DFT results

formula & system & method & remark & result \\
\hline
(111) face of bare rhodium & ordered monolayer of the thiol C18H38S (R-SH → RS* + ½ H2, R = octadecyl), Γ = 4.02 molecules nm⁻², 1/cell & rev-vdW-DF2 & not checked against measurements & reaction energy per molecule (from the uncoated surface and the gas, negative if favourable) -3.50 eV; reaction energy per area (from the uncoated surface and the gas, negative if favourable) -14.1 eV/nm²; work function of the uncoated surface 5.49 eV \\
otherwise bare amorphous InGaZnO4 slab carrying 7.7 adsorbed HBr per nm² & removal of one surface atom as H2O(g), 1.16 nm² supercell & r2SCAN+rVV10 & not checked against measurements; a rebuilt layer, which a real surface needn't reach; an upper bound; one patch of a glass that a learned potential made & removal energy (at the easiest site found, with any ligands taken from the surface) 1.51 eV \\
N on O's site in amorphous In-Ga-Zn oxide (In:Ga:Zn = 1:3:2) & at an O site originally bonded to Ga at 1.79 Å, Zn at 1.94 Å, Zn at 2.10 Å, In at 2.41 Å & hybrid DFT (HSE06) & a learned potential made the glass; not checked against measurements, and a related check on crystals missed; a single hole may be bound too weakly; one site in one model & transition level below conduction band (0/-1) 1.03 eV; transition level above valence band (0/-1) 1.78 eV \\
gas-phase reaction GeMe3(iPr-amd) → GeMe3 + iPr-amd & iPr-amd: N,N'-diisopropylacetamidinato & ωB97M-V//PBE0-D3(BJ) & not checked against measurements & bond dissociation enthalpy at 298 K 319.6 kJ/mol; Gibbs energy of reaction at 298 K and 1 bar 256 kJ/mol; Gibbs energy of reaction at 500 K and 1 bar 212 kJ/mol; Gibbs energy of reaction at 700 K and 1 bar 168 kJ/mol \\
the reaction B2* → 2 B* on Al/Ir-terminated IrAl(110) & - & rev-vdW-DF2 & not checked against measurements & reaction energy (each species adsorbed separately) -0.84 eV \\
bare (-111) surface of monoclinic HfO2 & Si atom (in C3H9Si; bonded to 3 C, and to O of the surface) of the adsorbed product of the step SiMe3Cl → SiMe3* + Cl*, adsorbed at a surface density of 0.76 × 10¹⁴ per cm² & HSE06 ΔSCF on r2SCAN+rVV10 geometries & its lab check passed, but had no case like this; the product may have lower forms & core-level Si 2p3/2 binding energy (from the vacuum level of the adsorbate-free surface, calibrated to one measured line) 105.82 eV \\
β-Si3N4(0001) with 6.0 NH2 and 6.0 NH per nm² & etch step (*N)2SiF2 + COF2(g) → (*N)SiF3 + *N(COF) (COF2 breaking the Si-N back bond; once the site has reacted with 1 HF; the site also has a dative bond to *NH2), 1.50 nm² cell & rev-vdW-DF2//r2SCAN+rVV10 & r2SCAN+rVV10 missed its lab check on barriers & activation barrier (from the adsorbed state) 1.14 eV; transition-state energy (relative to the separated reactants) 0.74 eV; reverse barrier 0.69 eV \\
In-Ga-Zn oxide (amorphous, 1:3:6 metal atomic ratio) & O atom (bonded to 2 Ga and 1 Zn at 1.86 to 1.99 Å), defect-free quenched configuration #3 & r2SCAN with semicore states & such values missed their lab check; a learned potential made the glass & quadrupole coupling C_Q of ¹⁷O 5.65 MHz \\
RhCl(PF3)2* + AlCl2* -> Rh(PF3)2* + AlCl3* on Al/Rh-terminated RhAl (110) & - & harmonic transition-state theory on r2SCAN+rVV10//rev-vdW-DF2 & the same calculation in rev-vdW-DF2 missed its lab check on barriers; a lower minimum lies just before the saddle & log10 of the forward rate constant in s⁻¹ (200 °C, per site at unit coverages) 13.0; log10 of the forward rate constant in s⁻¹ (300 °C, per site at unit coverages) 13.1; log10 of the forward rate constant in s⁻¹ (400 °C, per site at unit coverages) 13.1 \\
gaseous BH2(OH) & name: hydroxyborane & binary-encounter-Bethe (BEB) theory on Hartree-Fock orbitals with an ωB97M-V threshold & not checked against measurements & electron-impact ionization rate coefficient (Maxwellian electrons, kT = 2 eV) 4.2e-17 m³/s; electron-impact ionization rate coefficient (Maxwellian electrons, kT = 3 eV) 4.6e-16 m³/s; electron-impact ionization rate coefficient (Maxwellian electrons, kT = 5 eV) 3.9e-15 m³/s; electron-impact ionization rate coefficient (Maxwellian electrons, kT = 10 eV) 2.4e-14 m³/s \\
amorphous InGaO_x (In/Ga = 1/2) & O atom (bonded to 1 In and 3 Ga at 1.86 to 2.28 Å), defect-free quenched configuration #1 & LAK on r2SCAN geometries & such values missed their lab check; a learned potential made the glass & quadrupole coupling C_Q of ¹⁷O -3.58 MHz \\
amorphous SiO2 with 4.1 OH per nm² & C atom (in C6H16N, which has no bond to the surface; bonded to 2 H, N and C; one of 3 alike) of reacted NEt3 (turned into C6H16N (with H from the slab, with no bond to the surface)), coverage 0.69 per nm² & HSE06 ΔSCF on r2SCAN+rVV10 geometries & its lab check passed, but had no case like this; one small patch, and a learned potential made the glass; the surface is metastable, as it has a lower form; other products may be lower & core-level C 1s binding energy (from the vacuum level of the adsorbate-free surface, calibrated to one measured line) 291.86 eV \\
nickel–platinum neutral-atom pair in isolation & spin-polarized (unrestricted), lowest state found & scalar-relativistic r2SCAN & - & net number of unpaired spins (0.8 Å apart) 0.00; net number of unpaired spins (0.9 Å apart) 0.00; net number of unpaired spins (1 Å apart) 0.00; net number of unpaired spins (1.1 Å apart) 2; net number of unpaired spins (1.2 Å apart) 2; net number of unpaired spins (1.3 Å apart) 2 \\
polar o-phase Hf0.5Zr0.5O2 (Pca2_1) doped with Sc on 6.25% of cation sites, with 1.56% of the O sites vacant for charge compensation and a further 3.12% vacant uncompensated & zero external stress, random alloy modelled by one Hf15Zr15Sc2O61 SQS & DFT (PBEsol) & not checked against measurements & lattice constant a 5.232 Å; lattice constant b 5.030 Å; lattice constant c 5.051 Å \\
aqueous [Sn(C2H6O7P2)(OH)2(H2O)2] & octahedral, singlet, ligand bound by 2 phosphoryl O, protonated at alcohol O and phosphoryl O ×2; ligand, in any protonation state: 1-hydroxyethane-1,1-diphosphonate & ωB97M-V/SMD//B3LYP-D4 with no outer waters & - & intrinsic atomic orbital charge on Sn 1.99 e; intrinsic atomic orbital charge on the 1-hydroxyethane-1,1-diphosphonate ligand -1.36 e; mean intrinsic atomic orbital charge per hydroxide ligand -0.50 e; mean intrinsic atomic orbital charge per water ligand 0.18 e; intrinsic atomic orbital charge on the most positive H 0.454 e \\
In-Ga-Zn oxide (amorphous, 1:1:4 metal atomic ratio) & Zn atom (bonded to 4 O at 1.95 to 2.03 Å), defect-free quenched configuration #1 & HSE06 on r2SCAN geometries & such values missed their lab check; a learned potential made the glass; the sign means little, as η is near 1 & quadrupole coupling C_Q of ⁶⁷Zn -16.8 MHz \\